DFT results

| Compound | Symmetry | Case | Functional | Emission width at 300 K (electron capture at charge 0) [eV] |
|---|---|---|---|---|
| Ga7AlAs8 | F-43m | Pd on Al's site, an ordered alloy | DD-RSH-CAM | 0.18 |
| MgZn₃Se₄ | P-43m | Se-site C, alloy with an ordered atomic arrangement | DD-RSH-CAM | 0.46 |